Q: What does MACE-MPA-0 (machine-learned potential) give for Zn2BeSeTe2 (P63mc) (in the BeZn2STe2 lattice) (remark: without LO-TO splitting)?
A: The highest-frequency Γ mode without LO–TO splitting is 505 cm^-1.

Q: What does EAM (force field) give for Ag7Ni (Fm-3m) (remark: without LO-TO splitting)?
A: The highest-frequency Γ mode without LO–TO splitting is 192 cm^-1.

Q: What does r²SCAN give for In3BP3Sb (Amm2) (remark: without LO-TO splitting)?
A: The highest-frequency Γ mode without LO–TO splitting is 582 cm^-1.

Q: What does r²SCAN give for ScCuCl4 (I-4) (in the CuInCl4 lattice) (remark: without LO-TO splitting)?
A: The highest-frequency Γ mode without LO–TO splitting is 368 cm^-1.